Computed values

At the DFT (PBE) level, CuBaP (P63/mmc) shows a net magnetization of 0.00 μB per atom.

At the r2SCAN+rVV10 level, AuKCl3 (C2/m) shows a V/N of 27.2 Å^3/atom.

According to hybrid DFT (HSE06), TaO(BO3) (Pmma) has a net magnetization of 0.00 μB per atom.

According to r2SCAN+rVV10, HfBaSe3 (Cmc21) has a computed band-gap energy of 0.00 eV.

At the DD-RSH-CAM with spin-orbit coupling level, Cs2KP (F-43m) shows a computed band-gap energy of 2.07 eV.

At the DFT (r2SCAN) level, YCoRuSi2 (I-4m2) shows a formation energy of -0.86 eV atom⁻¹.

At the r2SCAN+rVV10 level, CdTlBr3 (Pnma) shows a net magnetization of 0.00 μB per atom.

At the DFT (r2SCAN) level, Nb2AgKO6 (R3m) shows a formation energy of -2.42 eV atom⁻¹.

According to hybrid DFT (HSE06), rock-salt cobalt(II) oxide has a bandgap calculated with the HSE06 hybrid functional of 3.48 eV.

According to DFT (PBE), Ni4O3F2 (P-3m1) has a mass density of 5.46 g/cc, a ΔE vs. competing phases of 169 meV/atom and an energy of cohesion of 4.37 eV atom⁻¹.

According to DFT (PBE), Li3Ga2 (R-3m) has a formation energy of -0.33 eV atom⁻¹.

At the r2SCAN+U level, Cr2LiO4 (P2/m) shows a mass density of 4.68 g/cc, a ΔE vs. competing phases of 140 meV/atom and a total DOS at the Fermi energy of 0.40 per eV per atom.

According to r2SCAN+U, Suzuki-type MnNa6Cl8 has a formation energy of -2.00 eV atom⁻¹.

At the DFT (r2SCAN) level, Cr2GdSi2 (I4/mmm) shows a formation energy of -0.54 eV atom⁻¹.

According to r2SCAN+D4, PCl5 (phosphorus pentachloride) (R3m) has a net magnetization of 0.00 μB per atom.

According to DFT (r2SCAN), ZnCo4Fe11Hf8 (C2/m) has a mass density of 11.27 g/cc, a ΔE vs. competing phases of 35 meV/atom, an energy of cohesion of 5.36 eV atom⁻¹ and a total DOS at the Fermi energy of 0.51 per eV per atom.

According to DFT (r2SCAN), HgEu2O4 (C2/m) has a max. atomic moment of 5.95 μ_B, a volume magnetization μ0M of 1.07 T, a magnitude of the spin polarisation P at the Fermi energy of 100 % and a lowest energy among non-FM spin configurations, referenced to FM of 0.0 meV per magnetic atom.

According to DFT (PBE), La2SnS5 (Pbam) has a formation energy of -1.54 eV atom⁻¹.

According to DFT (r2SCAN), HfLi2P2 (P-3m1) has a V/N of 16.8 Å^3/atom.

At the r2SCAN+D4 level, ZrIrBi (F-43m) shows a mass density of 12.32 g/cc and a ΔE vs. competing phases of -145 meV/atom.

According to r2SCAN+U, Ti3MnO6 (P1) has a formation energy of -2.98 eV atom⁻¹.

At the r2SCAN+rVV10 level, O2H4SeBr2 (P1) shows a V/N of 17.0 Å^3/atom.

According to r2SCAN+U, VCrLiO4 (P2/m) has a mass density of 4.58 g/cc.

At the DFT (r2SCAN) level, K2UTcO6 (Fm-3m) shows a mass density of 6.17 g/cc, a ΔE vs. competing phases of -20 meV/atom and an energy of cohesion of 5.57 eV atom⁻¹.

At the DFT (r2SCAN) level, GaTi3B2 (Pmmm) shows a max. atomic moment of 0.58 μ_B, a volume magnetization μ0M of 0.05 T, a magnitude of the spin polarisation P at the Fermi energy of 10 % and a lowest energy among non-FM spin configurations, referenced to FM of 0.0 meV per magnetic atom.

According to r2SCAN+U+rVV10 fit to orders, MnNiTl2Cl6 (P4/mmm) has a spin-wave bandwidth (total-energy mapping method) of 115 meV, a paramagnetic Curie temperature θp by total-energy mapping of magnetic orders of -284 K and a spin-wave velocity vsw from exchange constants fitted to different magnetic orders of 14.2 km s⁻¹.

At the DFT (r2SCAN) level, spodiosite-type Ca2AsO4Cl shows a mass density of 3.42 g/cc, a ΔE vs. competing phases of -13 meV/atom and an energy of cohesion of 5.05 eV atom⁻¹. Experimentally, Ca2AsO4Cl (Pbcm) has a density of 3.41 g/cm³ (spodiosite type, orthorhombic, X-ray).

According to hybrid DFT (HSE06), Ga2BaSiTe6 (P1) has a computed band-gap energy of 1.87 eV.

At the r2SCAN+U level, Mn5NiAc6O18 (P-3) shows a formation energy of -2.96 eV atom⁻¹.

At the DFT (r2SCAN) level, PtTl2F6 (Fm-3m) shows a r2SCAN high-frequency relative permittivity of 2.92.

At the DFT (r2SCAN) level, Al3Zr4 (P6/mmm) shows a mass density of 5.36 g/cc, a ΔE vs. competing phases of -41 meV/atom, an energy of cohesion of 5.30 eV atom⁻¹ and a total DOS at the Fermi energy of 0.47 per eV per atom. When Al3Zr4 (P6/mmm) is measured, the density is 5.372 g/cm³ (X-ray density).

According to r2SCAN+rVV10, BiRbO2 (C2/c) has a V/N of 20.5 Å^3/atom.